First-principles data

* polar orthorhombic (Pca21) Hf$_{0.5}$Zr$_{0.5}$O$_{2}$ with Si on 3.12% of the cation sites and Ce on 3.12% of the cation sites, unstressed, one Hf$_{15}$Zr$_{15}$SiCeO$_{64}$ SQS, uniform polarization inversion, SA-type oxygen displacement across the cation planes, Pbcm structure on the path: PBEsol (remark: the same calculation in r2SCAN+rVV10 missed its lab check; real films switch at far lower fields) intrinsic coercive field from max. dE/dP along the path, forward switching 23.5 MV/cm, intrinsic E$_{c}$ from the steepest slope of the path (backward) 18.6 MV/cm
* polar orthorhombic (Pca21) Hf$_{0.5}$Zr$_{0.5}$O$_{2}$ with Al on 6.25% of the cation sites and W on 3.12% of the cation sites, σ = 0, Zr$_{15}$Hf$_{14}$Al$_{2}$WO$_{64}$ SQS (one configuration), homogeneous P reversal through P4_2/nmc: r2SCAN+rVV10 (remark: this method missed its lab check; the tetragonal structure is distorted; real films switch at far lower fields) intrinsic coercive field from max. dE/dP along the path, forward switching 6.9 MV/cm, intrinsic E$_{c}$ from the steepest slope of the path (backward) 8.6 MV/cm
* polar Pca2₁ HfO$_{2}$ containing Al on 12.5% of cation sites together with compensating O-site vacancies on 3.12% of O sites, biaxially strained (0%) (111) film, single Hf$_{28}$Al$_{4}$O$_{62}$ SQS, coherent polarization reversal, O-crossing path through Pbcm (cation planes traversed): r2SCAN+rVV10 (remark: this method missed its lab check; a more distorted form of the stress-free polar phase is lower; real films switch at far lower fields) intrinsic coercive field from max. dE/dP along the path, forward switching 20.0 MV/cm, intrinsic E$_{c}$ from the steepest slope of the path (backward) 18.2 MV/cm
* wurtzite AlN with Y on 16.7% of the cation sites, with the dopants filling whole columns along c, stress-free, Al40Y8N48 cell, uniform polarization reversal through the layered hexagonal structure: LDA (remark: the same calculation in r2SCAN+rVV10 missed its lab check; real films switch at far lower fields) intrinsic coercive field from max. dE/dP along the path, forward switching 28.9 MV/cm, intrinsic E$_{c}$ from the steepest slope of the path (backward) 28.9 MV/cm
* Li-Hf co-doped wurtzite AlN with 8.33% Li and 16.7% Hf on the cation sites, stress-free, single Al$_{36}$Hf$_{8}$Li$_{4}$N$_{48}$ special quasirandom structure, collective polarization reversal through the hexagonal-BN-like intermediate: r²SCAN (remark: the same calculation in r2SCAN+rVV10 missed its lab check; real films switch at far lower fields) intrinsic coercive field from max. dE/dP along the path, forward switching 14.9 MV/cm, intrinsic E$_{c}$ from the steepest slope of the path (backward) 16.1 MV/cm
* polar Pca2₁ phase of Hf$_{0.75}$Zr$_{0.25}$O$_{2}$ with 3.12 cat.% Ge, unstressed, one Hf$_{23}$Zr$_{8}$GeO$_{64}$ SQS, uniform polarization inversion, SA-type oxygen displacement across the cation planes, Pbcm structure on the path: r²SCAN (remark: the same calculation in r2SCAN+rVV10 missed its lab check; real films switch at far lower fields) intrinsic coercive field from max. dE/dP along the path, forward switching 17.2 MV/cm, intrinsic E$_{c}$ from the steepest slope of the path (backward) 17.5 MV/cm
* wurtzite Zn0.67Mg0.33O with Sn on 4.17% of the cation sites and compensating vacancies on 4.17% of the cation sites, stress-free, one quasi-random Zn28Mg16Sn2O48 cell, uniform polarization reversal through the layered hexagonal structure: PBEsol (remark: the same calculation in r2SCAN+rVV10 missed its lab check; real films switch at far lower fields) intrinsic coercive field from max. dE/dP along the path, forward switching 5.2 MV/cm, intrinsic E$_{c}$ from the steepest slope of the path (backward) 6.8 MV/cm
* polar orthorhombic (Pca21) ZrO2 with C on 1.56% of the anion sites and compensating vacancies on 1.56% of the O sites, stress-free, Zr32CO62 cell, uniform polarization reversal with oxygen crossing the cation planes, through Pbcm: PBEsol (remark: the same calculation in r2SCAN+rVV10 missed its lab check; real films switch at far lower fields) intrinsic coercive field from max. dE/dP along the path, forward switching 15.6 MV/cm, intrinsic E$_{c}$ from the steepest slope of the path (backward) 15.6 MV/cm